Simulation summary

compound & symmetry & case & functional & remark & result \\
\hline
Ru5 V3 & Pbam, orthorhombic & (100) surface plane, 13.0 Å film & r²SCAN & - & surface energy σ 3.19 J m-2 \\
Au8 Hf1 & I4/mmm, tetragonal & - & r²SCAN & - & cell parameter a 8.944 Å; cell parameter along the c axis 4.027 Å; density 18.08 g/cm³; nearest-neighbor distance averaged over all atoms 2.887 Å; average bond length from Au to its 12 closest atoms 2.942 Å \\
CdPbAsSb & Cm & - & rev-vdW-DF2 & - & computed band gap 0.00 eV \\
Bi3 Ni1 & Pnma, orthorhombic & (010) surface plane, 10.2 Å film & HISS & - & work function Φ 4.28 eV \\
Co4 Fe1 & I4/m, tetragonal & (110) surface plane, 13.2 Å film & r²SCAN & - & work function Φ 4.19 eV \\
Ag2 Be1 Se2 Si1 Te2 & C2, monoclinic & - & WC & doubtful: it includes the strain energy of another functional's geometry & ΔH$_{mix}$ relative to BeAg$_2$SiTe$_4$ (I$\bar{4}$) and BeAg$_2$SiSe$_4$ (I$\bar{4}$) 14.96 meV per atom \\
Fe5AlSi4 & P4/mmm & (101) surface, 10.8 Å film & GGA-PBEsol & - & surface energy σ 3.19 J m-2 \\
Ca2 Cu5 Ge4 Zn7 & Fmm2, orthorhombic & - & PET-OMat-S (machine-learned potential) & - & cell volume per atom 16.4 Å3/atom \\
Ag3 Br1 I2 & Imm2, orthorhombic & (100) surface plane, 11.3 Å film & r²SCAN & - & VBM depth below vacuum 6.11 eV \\
Mn1 Nb2 S6 & - & neutral vacant S site (site 1 of 3) in a sheet, 27-atom cell & GGA-PBEsol & not the ground state & work function Φ 5.41 eV \\
Pt2 S6 V1 & P$\bar{3}$m1, trigonal & Cr substitutional on vanadium, 1 in 4 & r²SCAN & - & electronic density of states near the Fermi level (within about 0.4 eV) 0.269 states/eV per atom; spin polarisation of the electronic states near the Fermi level 65.59 %; net spin magnetic moment per cell 5.562 Bohr magnetons; maximum spin magnetic moment on a single atom 2.827 Bohr magnetons \\
Hf2Zr2S7Te & Pm & Ta substituting for Zr (next to 4 S and 2 Te), 1 in 4 & rVV10 & - & electronic density of states near the Fermi level (within about 0.4 eV) 0.283 states/eV per atom \\
Na1 Rb1 Se1 & P4/nmm, tetragonal & (100) surface plane, 7.2 Å film & PET-OMAD-S (machine-learned potential) & - & surface energy σ 0.37 J m-2 \\
SrPb4Se2S3 & Immm & - & PET-OMat-S (machine-learned potential) & - & highest phonon frequency at q = 0 for the cell used in the calculation 212.4 cm^-1; ΔH$_{mix}$ relative to SrPb$_4$Se$_5$ (Immm) and SrPb$_4$S$_5$ (Immm) 13.86 meV per atom \\
N1 O1 Zn2 Zr4 & Amm2, orthorhombic & - & GGA-PBEsol & - & cell volume per atom 15.1 Å3/atom \\
Ag1 Au1 Pd1 Sc1 & I$\bar{4}$m2, tetragonal & neutral Sc-on-Au antisite, 32-atom cell & BEEF-vdW & - & electronic density of states near the Fermi level (within about 0.4 eV) 0.491 states/eV per atom \\
β-Nb2C & P-31m & B substituting for C (site 2 of 2), 1 in 9 & HSE06 & - & substitutional energy 0.99 eV \\
2H-aluminum phosphide & - & (11$\bar{2}$0) surface plane, 11.6 Å film & r²SCAN & - & nearest-neighbor distance averaged over all atoms 2.332 Å; slab thickness between the outermost nuclei 9.956 Å; smallest interatomic separation 2.289 Å \\
N1 Nb1 O3 Zr1 & P2$_1$, monoclinic & (100) surface plane, 10.0 Å film & HSE06 & - & computed band gap 3.89 eV \\
Al3 As4 Ga3 Sb2 & Pmm2, orthorhombic & neutral Ga-on-Sb antisite (site 2 of 2), 24-atom cell, from the pure elements & GGA-PBEsol & - & formation enthalpy 1.42 eV \\
Pd1 Ti1 & P4/mmm, tetragonal & (110) surface plane, 3.9 Å film & r²SCAN & - & electronic density of states near the Fermi level (within about 0.2 eV) 1.653 states/eV per atom \\
Ga1 In1 Se1 Te1 & P3m1, trigonal & ultrathin sheet, 3 layers & r²SCAN+D3(BJ)-ATM & doubtful & VBM depth below vacuum 5.55 eV \\
Ba1 Bi1 O6 Rh1 & P312, trigonal & - & r²SCAN & - & maximum spin magnetic moment on a single atom 1.074 Bohr magnetons \\
Ga5 Mn2 & P4/mbm, tetragonal & Mo substitutional on Mn, 1 in 12 & GGA-PBEsol & - & cell parameter a 8.688 Å; cell parameter along the c axis 2.660 Å; average nearest-neighbor distance at the 12-coordinate dopant site 2.674 Å; relative variation of the volume per atom 1.330 % \\
Al2 In1 N7 Sc4 & Cm, monoclinic & neutral In-on-Al antisite (site 2 of 2), 42-atom cell & RS-DDH & - & computed largest energy gap near the Fermi level 2.075 eV; computed HOMO-LUMO gap 2.075 eV \\
TiNb2Si5Ge & C2 & - & GGA-PBEsol & - & formation enthalpy -0.63 eV/atom \\
Ag5 Y1 & F$\bar{4}$3m, cubic & neutral vacant Y site, 24-atom cell & vdW-DF-cx & - & electronic density of states near the Fermi level (within about 0.4 eV) 0.473 states/eV per atom \\
Ba1 Cu5 P2 Pd1 & P4/mmm, tetragonal & O substitutional on P, 1 in 8 & r²SCAN & doubtful & substitutional energy -0.19 eV \\
4Hb-tantalum diselenide & - & P substitutional on Se (site 1 of 2), 1 in 24 & r²SCAN & - & electronic density of states near the Fermi level (within about 0.4 eV) 0.520 states/eV per atom \\
At4 Ta1 & C2/m, monoclinic & I substitutional on At (site 3 of 3), 1 in 24 & rVV10 & - & substitutional energy -0.56 eV \\
Ca4 Fe1 O5 & I4/m, tetragonal & (110) surface plane, 10.4 Å film & PET-OMat-S (machine-learned potential) & - & surface energy σ 1.08 J m-2 \\
Ge2 Mn1 Pd1 Sr1 & I$\bar{4}$m2, tetragonal & neutral Mn-on-Pd antisite, 25-atom cell & r²SCAN & - & electronic density of states near the Fermi level (within about 0.4 eV) 0.408 states/eV per atom; maximum spin magnetic moment on a single atom 3.943 Bohr magnetons \\